unsupported (-111) nanosheet comprising 6 cationic layers of m-ZrO2 (P21/c), both faces carrying 2 H2O each, Gd-doped (2 Gd for Zr, 1 V_O) per 44 Å² cell, dopants just beneath the outermost cation layer
functional: PBEsol on r²SCAN+rVV10 geometries
remark: not checked against measurements
solution energy relative to bixbyite Gd2O3 and monoclinic ZrO2: 0.360 eV per Gd